Computed values

## AuAlSTe (R3m)
LDA results
average volume per atom: 24.5 Å^3/atom